Computed values

With HSE06, we obtain for a fluorine substitutional on oxygen adjacent to a nitrogen substitutional on oxygen in bixbyite In2O3 (Ia-3) (charge +1, spin 1/2, about C1 symmetry, nucleus: In with 5 O at 2.17 to 2.21 Å and 1 N at 2.21 Å, 2.21 Å from the atom with the most spin) (remark: the isotropic part lacks core polarization) a Fermi contact hyperfine parameter a of ¹¹⁵In of -155 MHz and a ¹¹⁵In dipolar hyperfine coupling T (A∥ = A_iso + 2T) of -2.36 MHz. Calculations on a platinum substitutional on gallium in InGaZnO4 (P2/m) (Ga and Zn ordered in rows, charge +2, spin 1/2, about C1 symmetry, nucleus: In with 6 O at 2.13 to 2.25 Å, 3.68 Å from the atom with the most spin) with PBEsol on HSE06 geometries (remark: the isotropic part lacks core polarization) yield a Fermi contact hyperfine parameter a of ¹¹⁵In of -5.01 MHz and a ¹¹⁵In dipolar hyperfine coupling T (A∥ = A_iso + 2T) of 0.39 MHz.